DFT results

We ran r²SCAN on Ge1 O1 Sn3 (space group Cmcm, #63) and found that its electronic DOS in a window of about ±0.2 eV centered on the Fermi energy is 0.324 states/eV per atom.
We ran r²SCAN on Cs2SbF6 (space group Fm-3m) (remark: doubtful: the average over energy may be far from the value at the Fermi level itself, and can even change the other way) and found that its electronic DOS in a window of about ±0.2 eV centered on the Fermi energy is 0.513 states/eV per atom.
When As1 Fe1 Mn2 (space group F-43m, #216) ([111] axis strained uniaxially by +0.5%) is calculated with r²SCAN (remark: doubtful), the electronic DOS in a window of about ±0.2 eV centered on the Fermi energy is 0.429 states/eV per atom, the Fermi velocity averaged over the Fermi surface is 2.758 10⁵ m/s, the spin polarization near E_F is 97.37 % and the largest local magnetic moment (spin contribution) is 3.016 Bohr magnetons.
When S4 Se2 Ta1 W2 (space group P3m1, #156) (+2.25% (0001) biaxial strain) is calculated with r²SCAN, the electronic DOS in a window of about ±0.2 eV centered on the Fermi energy is 0.270 states/eV per atom.
When Cu1 Ni2 Sn1 (space group Fm-3m, #225) ([110] axis strained uniaxially by +2%) is calculated with optB88-vdW, the electronic DOS in a window of about ±0.2 eV centered on the Fermi energy is 0.590 states/eV per atom, the Fermi velocity averaged over the Fermi surface is 5.727 10⁵ m/s, the energy difference ΔE with respect to the unstrained lattice is 0.863 meV/atom and the axial stress under uniaxial loading (tensile positive) is 0.720 GPa.
We ran LDA on Bi1 Ir1 Ti6 (space group Pm-3, #200) (under 6 GPa) (remark: doubtful: the average over energy may be far from the value at the Fermi level itself, and can even change the other way) and found that its electronic DOS in a window of about ±0.2 eV centered on the Fermi energy is 1.146 states/eV per atom.
When Al1 P5 Y4 (space group I4/m, #87) is calculated with HSE06, the electronic DOS in a window of about ±0.2 eV centered on the Fermi energy is 0.027 states/eV per atom.
We ran rev-vdW-DF2 on In1 S1 Sn1 (space group R-3m, #166) and found that its electronic DOS in a window of about ±0.2 eV centered on the Fermi energy is 0.170 states/eV per atom.
When Co6 Mo1 Rh1 (space group P4/mmm, #123) is calculated with LDA (VWN), the electronic DOS in a window of about ±0.2 eV centered on the Fermi energy is 1.427 states/eV per atom, the spin polarization near E_F is -3.17 % and the largest local magnetic moment (spin contribution) is 1.206 Bohr magnetons.
We ran PBEsol+SOC on Lu1 Mg1 Ni2 P2 (space group P-3m1, #164) (in the unit cell of MgLaNi2P2) and found that its electronic DOS in a window of about ±0.2 eV centered on the Fermi energy is 0.596 states/eV per atom.
We ran AM05 on Cl6 Cs2 K1 V1 (space group Fm-3m, #225) (remark: doubtful: the average over energy may be far from the value at the Fermi level itself, and can even change the other way) and found that its electronic DOS in a window of about ±0.2 eV centered on the Fermi energy is 0.786 states/eV per atom.
We ran OFR2 on Ta3Ir2PdGaAlIn (space group Pm) and found that its electronic DOS in a window of about ±0.2 eV centered on the Fermi energy is 0.455 states/eV per atom.
When Al2 Ru3 Si1 (space group Cmmm, #65) (+4.5% (100) biaxial strain) is calculated with r²SCAN, the electronic DOS in a window of about ±0.2 eV centered on the Fermi energy is 0.595 states/eV per atom, the energy difference ΔE with respect to the unstrained lattice is 64.85 meV/atom and the avg. in-plane stress (+ = tension) is 16.53 GPa.
We ran r2SCAN+SOC on Au4 Mg3 Zr2 (space group P-3m1, #164) and found that its electronic DOS in a window of about ±0.2 eV centered on the Fermi energy is 0.448 states/eV per atom.
We ran LDA (VWN) on Cu5 Ta3 (space group Cmmm, #65) (in the unit cell of Ta3Co5) and found that its electronic DOS in a window of about ±0.2 eV centered on the Fermi energy is 0.754 states/eV per atom.
When TiMoS2Te2 (space group P-6m2) (on the lattice of ZrMoS2Te2) is calculated with r2SCAN+rVV10, the electronic DOS in a window of about ±0.2 eV centered on the Fermi energy is 0.591 states/eV per atom, the spin polarization near E_F is 36.64 % and the largest local magnetic moment (spin contribution) is 0.139 Bohr magnetons.
We ran GGA-PBEsol on Co2 Ta1 Y2 (space group Immm, #71) (+3% biaxial (001) strain at constant perpendicular cell length) and found that its electronic DOS in a window of about ±0.2 eV centered on the Fermi energy is 0.946 states/eV per atom, its energy difference ΔE with respect to the unstrained lattice is 28.40 meV/atom and its avg. in-plane stress (+ = tension) is 7.637 GPa.
When NiTe5 (space group Cmmm) is calculated with GGA-PBEsol (remark: doubtful), the electronic DOS in a window of about ±0.2 eV centered on the Fermi energy is 0.558 states/eV per atom.
When Ru3Ni (space group Pmm2) is calculated with WC, the electronic DOS in a window of about ±0.2 eV centered on the Fermi energy is 1.024 states/eV per atom and the Fermi velocity averaged over the Fermi surface is 3.494 10⁵ m/s.
When Si (space group I4/mmm, #139) is calculated with GGA-PBEsol, the electronic DOS in a window of about ±0.2 eV centered on the Fermi energy is 0.406 states/eV per atom.
When Ti5Te4 (space group I4/m) (-2% uniaxial strain along [110]) is calculated with r²SCAN (remark: doubtful: the average over energy may be far from the value at the Fermi level itself, and can even change the other way), the electronic DOS in a window of about ±0.2 eV centered on the Fermi energy is 0.717 states/eV per atom.
We ran r2SCAN+SOC on As2 Si2 Ta1 V1 (space group P4mm, #99) and found that its electronic DOS in a window of about ±0.2 eV centered on the Fermi energy is 0.225 states/eV per atom.
When Co2 Se3 (space group P21/m, #11) ([001] axis strained uniaxially by +1%) is calculated with vdW-DF2, the electronic DOS in a window of about ±0.2 eV centered on the Fermi energy is 0.526 states/eV per atom.
When Ti2TaC (space group P63/mmc) is calculated with GGA-PBEsol, the electronic DOS in a window of about ±0.2 eV centered on the Fermi energy is 0.921 states/eV per atom.
When In1 Sb1 (space group C2/m, #12) is calculated with r²SCAN, the electronic DOS in a window of about ±0.2 eV centered on the Fermi energy is 0.500 states/eV per atom and the Fermi velocity averaged over the Fermi surface is 11.92 10⁵ m/s.
When Rh1 Ta4 (space group I4/m, #87) (+1.5% (001) biaxial strain) is calculated with BEEF-vdW, the electronic DOS in a window of about ±0.2 eV centered on the Fermi energy is 0.771 states/eV per atom.
When Pt1 U1 (space group Cmcm, #63) is calculated with LDA, the electronic DOS in a window of about ±0.2 eV centered on the Fermi energy is 2.505 states/eV per atom, the Fermi velocity averaged over the Fermi surface is 1.190 10⁵ m/s and the spin polarization near E_F is 15.61 %.
We ran r²SCAN on Sn1 Te4 Y4 (space group C2/m, #12) and found that its electronic DOS in a window of about ±0.2 eV centered on the Fermi energy is 0.065 states/eV per atom.
We ran GGA-PBEsol on Cu2TeSe6 (space group P-31m) (on the lattice of Pd2TeSe6) (remark: doubtful) and found that its electronic DOS in a window of about ±0.2 eV centered on the Fermi energy is 0.617 states/eV per atom.
When Co1 Mn2 O4 S2 (space group Cm, #8) ([010] axis strained uniaxially by -0.8%) is calculated with LDA, the electronic DOS in a window of about ±0.2 eV centered on the Fermi energy is 0.416 states/eV per atom, the spin polarization near E_F is 66.49 % and the largest local magnetic moment (spin contribution) is 2.640 Bohr magnetons.
We ran r2SCAN+rVV10 on Fe2B3 (space group Cmcm) and found that its electronic DOS in a window of about ±0.2 eV centered on the Fermi energy is 0.455 states/eV per atom, its spin polarization near E_F is -14.31 % and its largest local magnetic moment (spin contribution) is 2.325 Bohr magnetons.
When Zr2S3 (space group C2/m) (-0.75% uniaxial strain along [100]) is calculated with r²SCAN, the electronic DOS in a window of about ±0.2 eV centered on the Fermi energy is 0.464 states/eV per atom, the energy difference ΔE with respect to the unstrained lattice is 0.432 meV/atom and the axial stress under uniaxial loading (tensile positive) is -0.921 GPa.